compound & system & theory & remark & activation energy E_a [eV] & activation barrier for the reverse reaction, starting from the adsorbed products [eV] \\
\hline
2×1-reconstructed silicon (100) surface with each dimer capped by one OH and one H, every OH at the same end along the row & reaction O-H* + O-SiH(NMe2)2* → (O)2SiH(NMe2)* + HNMe2 (later ligand exchange; following O-H* + SiH(NMe2)3 → O-SiH(NMe2)2* + HNMe2; the grafted Si is bonded to one O of the surface), slab area 1.18 nm² per cell & rev-vdW-DF2//r2SCAN+rVV10 & r2SCAN+rVV10 missed its lab check on barriers; may be largely strain & 0.84 & 0.80 \\